Calculated properties

amorphous InGaZnO4, Ga atom (bonded to 5 O; 3.74 Å from the defect) at interstitial H (charge -1; as a hydroxyl; nearest metals Zn at 2.4 Å, Ga at 2.5 Å, Ga at 2.5 Å, In at 2.7 Å and Zn at 3.2 Å)
functional: HSE06 on r2SCAN geometries
remark: such values missed their lab check; a learned potential made the glass; metals trap two of the electrons, and in HSE06 such forms are almost never as stable as charge +1; includes a lasting rearrangement of the glass; the sign means little, as η is near 1
⁷¹Ga quadrupolar coupling constant C_Q: -12.6 MHz

amorphous indium-gallium oxide (1:2 In:Ga), Ga atom (bonded to 4 O; 3.03 Å from the defect) at an O vacancy holding one H (charge +1; as H on metal; the missing O was bonded to 4 Ga; nearest metals Ga at 1.8 Å, Ga at 2.0 Å, Ga at 2.2 Å, Ga at 2.2 Å and Ga at 3.3 Å)
functional: r2SCAN
remark: such values missed their lab check; a learned potential made the glass
⁷¹Ga quadrupolar coupling constant C_Q: 9.6 MHz
electric-field-gradient (EFG) asymmetry η: 0.36

amorphous In-Ga-Zn oxide (In:Ga:Zn = 1:4:1), Ga atom (bonded to 4 O; 2.88 Å from the defect) at an O vacancy holding one H (charge +1; as H on metal; the missing O was bonded to 1 In and 2 Ga; nearest metals Ga at 1.9 Å, In at 2.5 Å, Ga at 2.9 Å, Ga at 2.9 Å and Ga at 3.3 Å)
functional: LAK on r2SCAN geometries
remark: such values missed their lab check; a learned potential made the glass
⁷¹Ga quadrupolar coupling constant C_Q: -11.5 MHz

Ga2O3 in the amorphous phase, Ga atom (bonded to 4 O and 1 H; to 5 O without the defect; 1.64 Å from the defect) at an O vacancy holding one H (charge -1; as H on metal; the missing O was bonded to 3 Ga; nearest metals Ga at 1.6 Å, Ga at 1.9 Å, Ga at 2.4 Å, Ga at 3.2 Å and Ga at 3.5 Å)
functional: HSE06 on r2SCAN geometries
remark: such values missed their lab check; a learned potential made the glass; metals trap two of the electrons, and in HSE06 such forms are almost never as stable as charge +1
⁷¹Ga quadrupolar coupling constant C_Q: 16.7 MHz

amorphous In-Ga-Zn-O (In:Ga:Zn = 1:2:1), Ga atom (bonded to 4 O at 1.79 to 1.86 Å), quenched structure 4, no defects
functional: LAK on r2SCAN geometries
remark: such values missed their lab check; a learned potential made the glass
⁷¹Ga quadrupolar coupling constant C_Q: 15.9 MHz

amorphous In-Ga-Zn-O (In:Ga:Zn = 4:2:3), Ga atom (bonded to 4 O; 3.74 Å from the defect) at an O vacancy (charge +2; the missing O was bonded to 1 In, 1 Ga and 1 Zn; nearest metals Zn at 2.0 Å, Ga at 2.5 Å, In at 2.5 Å, Zn at 3.2 Å and Ga at 3.6 Å)
functional: HSE06 on r2SCAN geometries
remark: such values missed their lab check; a learned potential made the glass
⁷¹Ga quadrupolar coupling constant C_Q: -11.5 MHz

amorphous indium-gallium oxide (1:1 In:Ga), Ga atom (bonded to 4 O at 1.80 to 1.93 Å), quenched structure 2, no defects
functional: r2SCAN
remark: such values missed their lab check; a learned potential made the glass; the sign means little, as η is near 1
⁷¹Ga quadrupolar coupling constant C_Q: -21.9 MHz
electric-field-gradient (EFG) asymmetry η: 0.99

amorphous In-Ga-Zn-O (In:Ga:Zn = 3:1:2), Ga atom (bonded to 4 O; 2.97 Å from the defect) at interstitial H (charge +1; as a hydroxyl; nearest metals Zn at 2.4 Å, In at 2.5 Å, In at 2.7 Å, Ga at 3.0 Å and In at 3.0 Å)
functional: LAK on r2SCAN geometries
remark: such values missed their lab check; a learned potential made the glass
⁷¹Ga quadrupolar coupling constant C_Q: -8.6 MHz